Simulation summary

Q: What does strained cells' stresses (r2SCAN+rVV10) give for Te4S [P3221] (temperature: 300, bands: hse06, carriers: electrons, doping: 19)?
A: The longitudinal modulus used as AMSET input is 40 GPa.

Q: What does strained cells' stresses (r2SCAN) give for CdGeO₃ perovskite [Pnma] (temperature: 300, bands: hse06, carriers: electrons, doping: 19)?
A: The longitudinal modulus used as AMSET input is 363 GPa.

Task: estimate the strained cells' stresses (r2SCAN) result for HgZnSe2 [I-42d].
Answer: longitudinal modulus used as AMSET input 85 GPa

Task: estimate the strained cells' stresses (r2SCAN+rVV10) result for In3AsSe6 [P-1].
Answer: longitudinal modulus used as AMSET input 41 GPa

Task: estimate the strained cells' stresses (r2SCAN+rVV10) result for Ba₃CeTe₇ [Imm2] (temperature: 600, bands: hse06, carriers: holes, doping: 19).
Answer: longitudinal modulus used as AMSET input 52 GPa

Q: What does strained cells' stresses (r2SCAN+rVV10) give for PbS₂ [P2] (temperature: 300, bands: hse06, carriers: holes, doping: 19)?
A: The longitudinal modulus used as AMSET input is 56 GPa.

Q: What does strained cells' stresses (r2SCAN+rVV10) give for KSnSb [R-3m] (temperature: 300, bands: hse06, carriers: electrons, doping: 19)?
A: The longitudinal modulus used as AMSET input is 48 GPa.

Q: What does strained cells' stresses (r2SCAN) give for zinc-blende BePo [F4̄3m] (temperature: 600, bands: hse06, carriers: electrons, doping: 19)?
A: The longitudinal modulus used as AMSET input is 97 GPa.